| Compound | Symmetry | Method | Result |
|---|---|---|---|
| TaTcIrAl intermetallic | F-43m, cubic | r2SCAN meta-GGA | nearest neighbours (Ta–Ir) 2.68 Å; nearest neighbours (Ta–Tc) 2.68 Å; nearest neighbours (Tc–Al) 2.68 Å |
| MnAu7 intermetallic | I4/mmm, tetragonal | r2SCAN meta-GGA | bulk modulus 147 GPa |